DFT-r2SCAN gives the (0001) surface of rhombohedral TiTaP₂ (space group R3̄m) a surface energy γ of 0.64 J/m2.
DFT-r2SCAN gives the (101) surface of orthorhombic ScNiCu₂ (space group Pmmn) (spin-paired calculation) a vacuum work function of 3.25 eV.
DFT-HSE06 predicts that orthorhombic CuHg₂PCl₂ (space group Fdd2) has a calculated lowest direct bandgap of 2.49 eV and a mass density of 5.57 g/cc.
DFT-r2SCAN gives the (100) surface of tetragonal WIr (space group P4/mmm) a surface energy γ of 3.46 J/m2.
DFT-HSE06 predicts that tetragonal AgBe₂InSe₄ (space group I4̄) has a magnetic moment of 0.00 μB/atom.
r2SCAN+U predicts that triclinic Ni₈HfNb₁₅O₄₈ (space group P1) has a modulus of rigidity of 72 GPa and a modulus of elasticity in tension of 189 GPa.
DFT-PBEsol predicts that the neutral V_Sr defect in tetragonal Sr₂ThSi₄O₁₂ (space group P4/nbm) (remark: unsure) has a change in net spin moment caused by a single vacancy of 0.00 Bohr magnetons.
DFT-r2SCAN predicts that Ni9ZnGa2 (space group P4/mmm) has a mass density of 9.17 g/cc, an energy above the convex hull of competing phases of 9 meV atom⁻¹, a cohesive energy of 4.30 eV per atom and a DOS at EF of 0.55 per eV per atom.
DFT-r2SCAN predicts that the (112̄0) surface of rhombohedral GaNb₄Se₈ (space group R3m) has a ΔE_ads of undissociated CH₄ at the r²SCAN level of -0.38 eV.
DFT-r2SCAN gives GdHf16Ta(CN2)9N18 (space group P3) (remark: the magnetic order is undecided) a maximum magnetic moment on an individual atom of 6.84 Bohr magnetons, a Js of 0.10 T and a ferromagnetic stabilization energy relative to the lowest competing magnetic order of 0.0 meV per magnetic atom.
DFT-r2SCAN predicts that the (110) surface of orthorhombic ScFeGe₂ (space group Pbam) has a vacuum work function of 3.88 eV.
RPBE predicts that trigonal CdI (space group P3̄m1) (compare: mixture) has a V_RPBE of 50.48 Å^3/atom and a formation energy computed using the RPBE functional of -0.493 eV per atom.
DFT-r2SCAN gives the (112̄0) surface of 4H-gallium arsenide (space group P6₃mc) a surface energy γ of 0.67 J/m2. In the lab, GaAs (zinc-blende, F-43m) shows a surface energy of 0.86 J/m² ((110) face).
r2SCAN+rVV10 predicts that trigonal YF₃ (yttrium fluoride) (space group P3̄c1) has a proportion of the equilibrium crystal habit covered by {0001} faces of 27 %.
r2SCAN+rVV10 gives orthorhombic BiScSnO₆ (space group Pnc2) a magnetic moment of 0.00 μB/atom.
the study of a defect (r2SCAN, against HSE06's band edges) gives the Hᵢ defect in chalcopyrite magnesium germanium phosphide a mid-gap defect formation energy in the most favourable chemical-potential limit of 1.50 eV.